Simulation summary

Calculations on LaSc3Al4O12 (Im-3m) with r2SCAN meta-GGA yield an electron effective mass of 0.71 m_0.

Calculations on ordered Mg1.5Hg0.5OS (C2) with HSE06 hybrid DFT yield an orientationally averaged effective hole mass (harmonic average) of 3.063 m_0 and a Hg2OS–Mg2OS mixing energy (I-42d endmembers as reference) of -22.79 meV per atom.

Calculations on a (001) film of Tm (about 8 Å thick) with DFT (PBEsol) (remark: doubtful) yield an a of 3.545 Å, a mean nearest-neighbor separation of 3.545 Å and a thickness t measured between outermost atomic centres of 5.030 Å.

Calculations on a Mn-for-Ag substitution in LaAgO (P4/nmm) (substituted fraction x = 1/8) with PBEsol+U (remark: doubtful: the moment doesn't fit the electron count, so bands are partly filled on this k-mesh) yield a computed energy separation between the highest filled and lowest empty states of 0.000 eV.